Q: What does PBE0-D3(BJ)//ωB97X-D3(BJ) give for the gas-phase ion-pair formation e⁻ + TaMeCl2 → TaMeCl⁺ + Cl⁻ + e⁻ (remark: not checked against measurements; a ground state's spin is unsure)?
A: The 0 K thermochemical limit for the reaction is 8.54 eV.

Q: What does PBE0-D3(BJ)//ωB97X-D3(BJ) give for dissociative ionization of gaseous InH2I into InHI + H⁺ + 2 e⁻ by electron impact (remark: not checked against measurements)?
A: The 0 K thermochemical limit for the reaction is 16.38 eV.

Q: What does ωB97M-V//ωB97X-D3(BJ) give for the gas-phase dissociative electron attachment e⁻ + Hacac → CH3C(CH)OH + CH3CO⁻ (parent molecule: acetylacetone (enol)) (remark: not checked against measurements)?
A: The 0 K thermochemical limit for the reaction is 4.34 eV.

Task: estimate the PBE0-D3(BJ)//ωB97X-D3(BJ) result for the gas-phase dissociative ionization e⁻ + InH2(OEt) → InH(OEt) + H⁺ + 2 e⁻ (remark: not checked against measurements).
Answer: 0 K thermochemical limit for the reaction 16.44 eV

Q: What does CCSD(T)//ωB97X-D3(BJ) give for F-atom loss on electron ionization of gaseous AsF4 (products: AsF3⁺ + F + 2 e⁻) (remark: not checked against measurements)?
A: The 0 K thermochemical limit for the reaction is 13.73 eV.

Q: What does B2GP-PLYP-D3(BJ)//ωB97X-D3(BJ) give for the EI fragmentation RuI2(CO)2 + e⁻ → [CO]⁺ + RuI2(CO) + 2e⁻ (gas phase) (remark: not checked against measurements)?
A: The 0 K thermochemical limit for the reaction is 16.13 eV.

Q: What does B2GP-PLYP-D3(BJ)//ωB97X-D3(BJ) give for the gas-phase ion-pair formation e⁻ + GaMe(iPr) → Ga(iPr)⁺ + CH3⁻ + e⁻ (remark: not checked against measurements)?
A: The 0 K thermochemical limit for the reaction is 8.47 eV.

Task: estimate the ωB97M-V//ωB97X-D3(BJ) result for the gas-phase dissociative ionization e⁻ + ZnEt2(thf) → ZnEt2⁺ + THF + 2 e⁻ (thf: tetrahydrofuran) (remark: not checked against measurements).
Answer: 0 K thermochemical limit for the reaction 8.54 eV

Task: estimate the PBE0-D3(BJ)//ωB97X-D3(BJ) result for electron-impact cracking of HfCl4(AsH3) gas to HfCl4⁺ + AsH3 + 2e⁻ (remark: not checked against measurements).
Answer: 0 K thermochemical limit for the reaction 11.56 eV

Q: What does B2GP-PLYP-D3(BJ)//ωB97X-D3(BJ) give for the gas-phase ion-pair formation e⁻ + ReO3(OMe) → ReO2(OMe)⁺ + O⁻ + e⁻ (remark: not checked against measurements)?
A: The 0 K thermochemical limit for the reaction is 13.59 eV.

Task: estimate the PBE0-D3(BJ)//ωB97X-D3(BJ) result for I-atom loss on electron ionization of gaseous BOI (products: BO⁺ + I + 2 e⁻) (remark: not checked against measurements).
Answer: 0 K thermochemical limit for the reaction 16.89 eV

Q: What does ωB97M-V//ωB97X-D3(BJ) give for the gas-phase dissociative ionization e⁻ + SiH2Me2 → SiHMe2⁺ + H + 2 e⁻ (remark: not checked against measurements)?
A: The 0 K thermochemical limit for the reaction is 10.57 eV.

Q: What does r2SCAN-D4//ωB97X-D3(BJ) give for the polar dissociation of an isolated WCl4(NH2) molecule to WCl3(NH2)⁺ and Cl⁻ by electron impact (remark: not checked against measurements)?
A: The 0 K thermochemical limit for the reaction is 7.15 eV.

Task: estimate the PBE0-D3(BJ)//ωB97X-D3(BJ) result for gas-phase negative ion formation via e⁻ + NbFCl3 → NbCl3⁻ + F (remark: not checked against measurements).
Answer: 0 K thermochemical limit for the reaction 3.37 eV

Task: estimate the PBE0-D3(BJ)//ωB97X-D3(BJ) result for the gas-phase dissociative electron attachment e⁻ + ZnMe(NCO) → Zn(NCO) + CH3⁻ (remark: not checked against measurements).
Answer: 0 K thermochemical limit for the reaction 3.31 eV

Q: What does B2GP-PLYP-D3(BJ)//ωB97X-D3(BJ) give for the gas-phase dissociative electron attachment e⁻ + BMe(PH3) → B(PH3) + CH3⁻ (remark: not checked against measurements; a ground state's spin is unsure)?
A: The 0 K thermochemical limit for the reaction is 3.72 eV.